DFT results

t-phase HfO2 (P42/nmc) with 6.25% Sr (cation-site basis) and 3.12% compensating O vacancies (O-site basis), clamped to the polar phase's (111) plane at 0% biaxial strain, in its own lowest orientation, one quasi-random Hf30Sr2O62 cell by HSE06 on r2SCAN+rVV10 geometries (remark: not checked against measurements; the tetragonal cell is distorted, and is tetragonal only on average) -> theoretical electronic band gap (counting any defect levels) 5.9 eV